HSE06 on r2SCAN geometries gives a Ga atom (bonded to 4 O; 3.15 Å from the defect) at an O vacancy (charge +2; the missing O was bonded to 3 Ga; nearest metals Ga at 1.9 Å, Ga at 1.9 Å, Ga at 2.0 Å, Ga at 3.1 Å and Ga at 3.2 Å) in amorphous form of Ga2O3 (remark: such values missed their lab check; a learned potential made the glass) a ⁷¹Ga NMR quadrupolar coupling parameter C_Q of 13.9 MHz.